compound, case, method, remark, result
ethanethiol adsorbed on clean TiC(100), "coverage 0.82 per nm², intact", r²SCAN+rVV10, "this method missed its lab check; at best metastable, as a reacted form is lower in r2SCAN+rVV10", adsorption energy (negative if bound) -0.83 eV
wurtzite ZnO, "copper dopant on a zinc site next to a sulfur dopant on an oxygen site (CuZn–SO), charge +1, spin 1, about Cs symmetry, nucleus: Zn with 4 O at 1.94 to 2.03 Å, 3.03 Å from the atom with the most spin", DD-PBE0 on HSE06 geometries, the isotropic part lacks core polarization, isotropic ⁶⁷Zn hyperfine coupling a -3.41 MHz; axial ⁶⁷Zn hyperfine coupling b (A∥ = a + 2b) 0.43 MHz